First-principles data

| compound | case | method | remark | Mn d-band center (minority spin, in the conduction band) relative to the valence band maximum [eV] | E − E_V at the bottom of the minority-spin Mn d conduction-band level [eV] | top of the minority-spin Mn d level in the conduction band above the valence band edge [eV] | electron occupancy of the spin-down (minority) Mn d level in the conduction band [%] | Mn-projected weight of the minority-spin Mn d level within the conduction band [%] |
|---|---|---|---|---|---|---|---|---|
| Mn-substituted 4H-SiC (P63mc, dopant concentration 7.6×10²⁰ cm⁻³, 1.56% of Si positions) | periodic array of neutral dopants, site beside 4 C (quasi-cubic), at the undoped r2SCAN lattice, site symmetry 3m, no spin-orbit coupling | HSE06 on r2SCAN geometries | not checked against measurements; another form is close in energy, and other methods may prefer it | 3.92 | 3.31 | 4.43 | 0.0 | 53 |